Simulation summary

compound  space group  method  formation enthalpy [eV per atom]
rhombohedral Bi2MnTe4  R-3m  r²SCAN+rVV10  -0.34
orthorhombic NiNb8PTe8  Pba2  r²SCAN+rVV10  -0.63
rhombohedral YIr(BO3)2  R-3  HSE06 hybrid DFT  -2.38
Nb3W  Immm  r2SCAN meta-GGA  -0.02